Computed values

r2SCAN run on orthorhombic SmNiO3 [Pnma, orthorhombic] (remark: 4f moments left out) finished: largest atomic moment = 0.96 μB, magnetisation = 0.22 T, size of the spin polarisation at Fermi level = 100 %, lead of parallel spins over the best other order = 20 meV per magnetic atom
r2SCAN run on cubic Nb3W [Fm-3m, cubic] finished: volume = 17.4 Å³/atom